First-principles data

When Co substituting for Zr in Zr3O (R-3c) (1 in 24) is calculated with PBEsol+DMFT, the largest long-lived d-shell local moment in the paramagnetic state is 1.012 μ_B and the maximum equal-time d-shell moment is 1.662 μ_B.

When the YTiIr$_2$Al(100) surface (I$\bar{4}$m2, #119) (t$_{film}$ = 4.0 Å) is calculated with PBEsol+DMFT, the largest long-lived d-shell local moment in the paramagnetic state is 0.222 μ_B, the maximum equal-time d-shell moment is 1.585 μ_B and the mass enhancement m*/m is 1.125.

When a neutral V$_\text{Sr}$ center (site 2 of 2) in Sr$_3$MnN$_3$ (Cmcm, #63) (28-site supercell) is calculated with PBEsol+DMFT, the largest long-lived d-shell local moment in the paramagnetic state is 1.828 μ_B and the maximum equal-time d-shell moment is 2.346 μ_B.

We ran PBEsol+DMFT on DyFe4Si2 (P42/mnm) and found that its largest long-lived d-shell local moment in the paramagnetic state is 0.695 μ_B, its maximum equal-time d-shell moment is 1.885 μ_B and its mass enhancement m*/m is 1.941.